formula	symmetry	case	theory	remark	electron band mass [m₀]
monoclinic Au4 Sc4 Se7 Te1	Pm	keeping the Au4In4TeSe7 lattice	r2SCAN	doubtful: a control may not isolate what it is meant to, or may not be quite as described	1.24
triclinic Ge1 P8 Sn3 Sr8	P1	-	r2SCAN	-	0.66
monoclinic Bi1 O3 Sc1	Cc	+0.75% uniaxial strain parallel to [001]	r2SCAN	-	0.52
C16H10ZnN4O2	P-1	-	rVV10	doubtful	4.99
monoclinic C5H4N2O2	P21/m	-	rVV10	doubtful	2.95
YSc2In2N5	R3m	-	LAK	-	0.61
rhombohedral Ag1 S2 Y1	R3m	-	HSE06	-	0.59
TiSi2O6	C2	+5.4% shear strain between [001] and [010]	r2SCAN	doubtful	6.88
orthorhombic Cd2 Mg3 S3 Se2	Imm2	-	optB88-vdW	-	0.19
KSnAs	P63mc	-	r2SCAN	-	0.11
CaIn2SnO6	R-3	-	HSE06	-	0.33
inverse spinel Mg2TiO4	Imma	(010) plane strained biaxially by -1.5%	PBEsol	doubtful	1.52
trigonal In1 N2 Sc1	P3m1	-2.4% uniaxial strain parallel to [0001]	r2SCAN+rVV10	-	0.21
tetragonal HfO2	-	-	HISS	-	0.82
monoclinic C5H8NO3PS	P21/c	under an applied pressure of 3 GPa	r2SCAN+D4	doubtful	6.17
demicheleite-(Cl) (BiSCl)	Pnma	-	LDA	-	0.67